## Bi<sub>2</sub>HgF<sub>12</sub> (space group P-1, No. 2)
r2SCAN+rVV10 shifted to the HSE06 gap results
lowest photon energy with direct absorption coefficient α<sub>dir</sub> ≥ 1 μm⁻¹: 3.99 eV
theoretical absorption onset relative to the band gap: 0.46 eV
lowest photon energy with direct absorption coefficient α<sub>dir</sub> ≥ 10 μm⁻¹: 4.52 eV
optical absorption coefficient for vertical transitions at a wavelength of 589 nm: 0.00 per μm
theoretical maximum power conversion efficiency of a 0.5 μm thick solar cell from direct absorption: 0.2 %

## SrTa<sub>2</sub>V<sub>2</sub>O<sub>11</sub> (space group Cm, No. 8)
r2SCAN shifted to the HSE06 gap results
lowest photon energy with direct absorption coefficient α<sub>dir</sub> ≥ 1 μm⁻¹: 4.42 eV
theoretical absorption onset relative to the band gap: 0.20 eV
lowest photon energy with direct absorption coefficient α<sub>dir</sub> ≥ 10 μm⁻¹: 4.86 eV
optical absorption coefficient for vertical transitions at a wavelength of 589 nm: 0.00 per μm
theoretical maximum power conversion efficiency of a 0.5 μm thick solar cell from direct absorption: 0.0 %

## AlH<sub>5</sub> (space group P2/m, No. 10)
r2SCAN+rVV10 shifted to the HSE06 gap results
lowest photon energy with direct absorption coefficient α<sub>dir</sub> ≥ 1 μm⁻¹: 5.47 eV
theoretical absorption onset relative to the band gap: 2.18 eV
lowest photon energy with direct absorption coefficient α<sub>dir</sub> ≥ 10 μm⁻¹: 6.21 eV
optical absorption coefficient for vertical transitions at a wavelength of 589 nm: 0.00 per μm
theoretical maximum power conversion efficiency of a 0.5 μm thick solar cell from direct absorption: 0.0 %

## Ca<sub>2</sub>ZnF<sub>6</sub> (space group P2<sub>1</sub>/c, No. 14)
r2SCAN shifted to the HSE06 gap results
lowest photon energy with direct absorption coefficient α<sub>dir</sub> ≥ 1 μm⁻¹: 9.12 eV
theoretical absorption onset relative to the band gap: 1.16 eV
lowest photon energy with direct absorption coefficient α<sub>dir</sub> ≥ 10 μm⁻¹: 9.57 eV
optical absorption coefficient for vertical transitions at a wavelength of 589 nm: 0.00 per μm
theoretical maximum power conversion efficiency of a 0.5 μm thick solar cell from direct absorption: 0.0 %

## orthorhombic SiSe<sub>2</sub> (space group Ibam, No. 72)
r2SCAN+rVV10 shifted to the HSE06 gap results
lowest photon energy with direct absorption coefficient α<sub>dir</sub> ≥ 1 μm⁻¹: 3.44 eV
theoretical absorption onset relative to the band gap: 0.82 eV
lowest photon energy with direct absorption coefficient α<sub>dir</sub> ≥ 10 μm⁻¹: 3.97 eV
optical absorption coefficient for vertical transitions at a wavelength of 589 nm: 0.00 per μm
theoretical maximum power conversion efficiency of a 0.5 μm thick solar cell from direct absorption: 1.7 %

## C<sub>12</sub>H<sub>22</sub>O<sub>6</sub>Zn (space group P-1, No. 2)
r2SCAN+rVV10 shifted to the HSE06 gap results
lowest photon energy with direct absorption coefficient α<sub>dir</sub> ≥ 1 μm⁻¹: 4.46 eV
theoretical absorption onset relative to the band gap: 0.20 eV
lowest photon energy with direct absorption coefficient α<sub>dir</sub> ≥ 10 μm⁻¹: 4.57 eV
optical absorption coefficient for vertical transitions at a wavelength of 589 nm: 0.00 per μm
theoretical maximum power conversion efficiency of a 0.5 μm thick solar cell from direct absorption: 0.0 %

## ScCm<sub>2</sub>TaO<sub>7</sub> (space group Imma, No. 74)
r2SCAN shifted to the HSE06 gap results
lowest photon energy with direct absorption coefficient α<sub>dir</sub> ≥ 1 μm⁻¹: 4.60 eV
theoretical absorption onset relative to the band gap: 0.29 eV
lowest photon energy with direct absorption coefficient α<sub>dir</sub> ≥ 10 μm⁻¹: 5.34 eV
optical absorption coefficient for vertical transitions at a wavelength of 589 nm: 0.00 per μm
theoretical maximum power conversion efficiency of a 0.5 μm thick solar cell from direct absorption: 0.0 %

## FrAl(NH<sub>2</sub>)<sub>4</sub> (space group P4/n, No. 85)
r2SCAN+rVV10 shifted to the HSE06 gap results
lowest photon energy with direct absorption coefficient α<sub>dir</sub> ≥ 1 μm⁻¹: 5.09 eV
theoretical absorption onset relative to the band gap: 0.47 eV
lowest photon energy with direct absorption coefficient α<sub>dir</sub> ≥ 10 μm⁻¹: 6.15 eV
optical absorption coefficient for vertical transitions at a wavelength of 589 nm: 0.00 per μm
theoretical maximum power conversion efficiency of a 0.5 μm thick solar cell from direct absorption: 0.0 %

## Fr<sub>2</sub>TaSCl<sub>5</sub> (space group I4mm, No. 107)
r2SCAN+rVV10 shifted to the HSE06 gap results
lowest photon energy with direct absorption coefficient α<sub>dir</sub> ≥ 1 μm⁻¹: 4.00 eV
theoretical absorption onset relative to the band gap: 0.59 eV
lowest photon energy with direct absorption coefficient α<sub>dir</sub> ≥ 10 μm⁻¹: 4.09 eV
optical absorption coefficient for vertical transitions at a wavelength of 589 nm: 0.00 per μm
theoretical maximum power conversion efficiency of a 0.5 μm thick solar cell from direct absorption: 0.3 %

## CsTbZnS<sub>3</sub> (space group Cmcm, No. 63)
r2SCAN+rVV10 shifted to the HSE06 gap results
remark: 4f levels left out
lowest photon energy with direct absorption coefficient α<sub>dir</sub> ≥ 1 μm⁻¹: 3.67 eV
theoretical absorption onset relative to the band gap: 0.10 eV
lowest photon energy with direct absorption coefficient α<sub>dir</sub> ≥ 10 μm⁻¹: 4.29 eV
optical absorption coefficient for vertical transitions at a wavelength of 589 nm: 0.00 per μm
theoretical maximum power conversion efficiency of a 0.5 μm thick solar cell from direct absorption: 0.6 %

## C19H24N4O2 (space group P1)
r2SCAN+rVV10 shifted to the HSE06 gap results
lowest photon energy with direct absorption coefficient α<sub>dir</sub> ≥ 1 μm⁻¹: 5.00 eV
theoretical absorption onset relative to the band gap: 0.13 eV
lowest photon energy with direct absorption coefficient α<sub>dir</sub> ≥ 10 μm⁻¹: 5.43 eV
optical absorption coefficient for vertical transitions at a wavelength of 589 nm: 0.00 per μm
theoretical maximum power conversion efficiency of a 0.5 μm thick solar cell from direct absorption: 0.0 %

## MgSnVF<sub>6</sub> (space group P-31c, No. 163)
r2SCAN+U shifted to the HSE06 gap results
lowest photon energy with direct absorption coefficient α<sub>dir</sub> ≥ 1 μm⁻¹: 3.36 eV
theoretical absorption onset relative to the band gap: 0.27 eV
lowest photon energy with direct absorption coefficient α<sub>dir</sub> ≥ 10 μm⁻¹: 5.84 eV
optical absorption coefficient for vertical transitions at a wavelength of 589 nm: 0.00 per μm
theoretical maximum power conversion efficiency of a 0.5 μm thick solar cell from direct absorption: 1.8 %

## KNiPaO<sub>4</sub> (space group Imma, No. 74)
r2SCAN+U shifted to the HSE06 gap results
lowest photon energy with direct absorption coefficient α<sub>dir</sub> ≥ 1 μm⁻¹: 4.70 eV
theoretical absorption onset relative to the band gap: 0.15 eV
lowest photon energy with direct absorption coefficient α<sub>dir</sub> ≥ 10 μm⁻¹: 5.03 eV
optical absorption coefficient for vertical transitions at a wavelength of 589 nm: 0.00 per μm
theoretical maximum power conversion efficiency of a 0.5 μm thick solar cell from direct absorption: 0.0 %

## K3Na2LiTeO6 (space group Cc)
r2SCAN shifted to the HSE06 gap results
lowest photon energy with direct absorption coefficient α<sub>dir</sub> ≥ 1 μm⁻¹: 4.89 eV
theoretical absorption onset relative to the band gap: 0.74 eV
lowest photon energy with direct absorption coefficient α<sub>dir</sub> ≥ 10 μm⁻¹: 5.46 eV
optical absorption coefficient for vertical transitions at a wavelength of 589 nm: 0.00 per μm
theoretical maximum power conversion efficiency of a 0.5 μm thick solar cell from direct absorption: 0.0 %

## YbAlO<sub>3</sub> perovskite
r2SCAN shifted to the HSE06 gap results
lowest photon energy with direct absorption coefficient α<sub>dir</sub> ≥ 1 μm⁻¹: 4.62 eV
theoretical absorption onset relative to the band gap: 0.04 eV
lowest photon energy with direct absorption coefficient α<sub>dir</sub> ≥ 10 μm⁻¹: 4.69 eV
optical absorption coefficient for vertical transitions at a wavelength of 589 nm: 0.00 per μm
theoretical maximum power conversion efficiency of a 0.5 μm thick solar cell from direct absorption: 0.0 %

## C<sub>10</sub>H<sub>8</sub>N<sub>4</sub>S (space group P3<sub>2</sub>21, No. 154)
r2SCAN+rVV10 shifted to the HSE06 gap results
lowest photon energy with direct absorption coefficient α<sub>dir</sub> ≥ 1 μm⁻¹: 4.87 eV
theoretical absorption onset relative to the band gap: 0.03 eV
lowest photon energy with direct absorption coefficient α<sub>dir</sub> ≥ 10 μm⁻¹: 5.04 eV
optical absorption coefficient for vertical transitions at a wavelength of 589 nm: 0.00 per μm
theoretical maximum power conversion efficiency of a 0.5 μm thick solar cell from direct absorption: 0.0 %